First-principles data

tetragonal Zr4NO (I4_1md, no. 109), -3% axial strain in the [001] direction | DFT (PBEsol) (remark: doubtful: the average over energy may be far from the value at the Fermi level itself, and can even change the other way) | density of states within about 0.4 eV of the Fermi energy: 0.502 states/eV per atom
SrCdYTaO6 (F-43m) | PBEsol+U (remark: doubtful) | hole eff. mass (directional harmonic avg.): 0.603 m0
MgAg2SiTe4 (I-42m), -1.5% uniaxial strain along [110] | DFT (PBEsol) | average volume per atom: 30.3 Å³ per atom
trigonal IrSeF (P3m1, no. 156), lattice parameters set to IrSF values | r2SCAN+D3(BJ) | elastic stiffness constant C33: 91.52 GPa | elastic stiffness constant C44: 37.16 GPa | Poisson's ratio from the Hill-averaged bulk and shear moduli: 0.325
CdSn4Se5 (I4/m) | N12 | average volume per atom: 26.1 Å³ per atom
trigonal Ga2Al2As3Sb (P3m1, no. 156) | DFT (r2SCAN) | ΔEf: -0.45 eV/atom
trigonal Ta2WMoCo8 (P3m1, no. 156) | SevenNet-l3i5 (machine-learned potential) | VRH shear modulus G: 77.67 GPa | E_Hill: 211.4 GPa | elastic stiffness constant C11: 384.4 GPa | elastic stiffness constant C12: 191.1 GPa | elastic stiffness constant C13: 192.7 GPa | elastic stiffness constant C33: 360.0 GPa
monoclinic LaYTa2O8 (P2, no. 3), sheared by +2.4% between the [010] and [001] axes | HSE06+BSE (remark: doubtful) | exciton binding energy (lowest direct state): 0.976 eV | refractive index at 589 nm including excitonic effects: 2.176
triclinic C8H5ClN4 (P-1, no. 2), (001) plane strained biaxially by +1% | HSE06+D3(BJ) | calculated band gap: 4.00 eV
tetragonal AuCu2In2 (I4mm, no. 107) | PET-OMat-S (machine-learned potential) | ΔEf: 0.01 eV/atom
MgAg2SiTe3S (P1) | PET-OMat-S (machine-learned potential) | bulk elastic modulus: 38 GPa
monoclinic IrMn3Ag2 (Pm, no. 6) | hybrid DFT (HSE06) (remark: doubtful) | average volume per atom: 16.3 Å³ per atom